| formula | space group | method | alloy formation enthalpy from the I4/mmm parent compounds Rb4OBr2 and Cs4OBr2 [meV/atom] |
|---|---|---|---|
| Cs3RbOBr2 | Immm, orthorhombic | PBEsol | -10.87 |